| Compound | Symmetry | Theory | Energy relative to the P21/c ordering [meV atom⁻¹] |
|---|---|---|---|
| SnGeSe2 | #26 | r2SCAN+rVV10 | 2.952 |